First-principles data

We ran N12-SX on SnHgS2 [P3m1] and found that its theoretical minimum direct band gap is 1.285 eV.